DFT results

PET-MAD-S 1.6 (machine-learned potential) gives substitutional Bi on the Se site (next to 1 Pt and 2 Sn) in monoclinic SnPtS<sub>2</sub>Se<sub>2</sub> [Pm, #6] (1 in every 8 substituted) (remark: doubtful: it includes the strain energy of another functional's geometry) a substitution energy E<sub>sub</sub> of 1.33 eV.
RPBE gives substitutional vanadium on the Zr site (site 2 of 2) in orthorhombic HfZr<sub>3</sub>O<sub>8</sub> [Pmm2, #25] (1 in every 6 substituted) (remark: doubtful: it includes the strain energy of another functional's geometry) a substitution energy E<sub>sub</sub> of 3.60 eV.
PBE+D3 predicts that substitutional Mg on the Li site in rhombohedral LiAlPI [R3m, #160] (1 in every 7 substituted) (remark: doubtful: it includes the strain energy of another functional's geometry) has a substitution energy E<sub>sub</sub> of -0.56 eV.
LAK gives substitutional N on the O site in tetragonal BaSrNb<sub>2</sub>O<sub>6</sub> [I4/mmm, #139] (1 in every 18 substituted) (remark: doubtful: it includes the strain energy of another functional's geometry) a substitution energy E<sub>sub</sub> of 2.43 eV.
PBEsol predicts that Sn substituting for Al in Ga2AlAs2Sb [P3m1] (1 in 4) has a substitution energy E<sub>sub</sub> of 1.10 eV.
PBE gives substitutional Sn on the Ge site in antifluorite magnesium germanide [Fm-3m, #225] (1 in every 16 substituted) a substitution energy E<sub>sub</sub> of 0.44 eV.
MACE-MPA-0 (machine-learned potential) gives Bi substituting for Ge in WGeSi [I4mm] (1 in 9) a substitution energy E<sub>sub</sub> of 3.01 eV.
SevenNet-l3i5+D3(BJ) (machine-learned potential) predicts that N substituting for O in CdO [P42/mnm] (1 in 16) has a substitution energy E<sub>sub</sub> of 4.01 eV.
LDA gives substitutional I on the Se site (site 7 of 7) in monoclinic W<sub>2</sub>Mo<sub>2</sub>SSe<sub>7</sub> [Cm, #8] (1 in every 14 substituted) (remark: doubtful: it includes the strain energy of another functional's geometry) a substitution energy E<sub>sub</sub> of 1.14 eV.
PBEsol predicts that a bismuth atom occupying a selenium lattice site (Bi_Se) in Ge₄SSeTe₂ [Pm] (1/4 substitution) has a substitution energy E<sub>sub</sub> of 1.15 eV.
PBE gives substitutional O on the N site (site 1 of 4) in α-silicon nitride (1 in every 16 substituted) a substitution energy E<sub>sub</sub> of 0.72 eV.
r2SCAN gives substitutional Cl on the S site (next to 3 Cd and 1 Hg) in trigonal Cd<sub>2</sub>HgS<sub>2</sub>Te [P3m1, #156] (1 in every 8 substituted) a substitution energy E<sub>sub</sub> of 0.27 eV.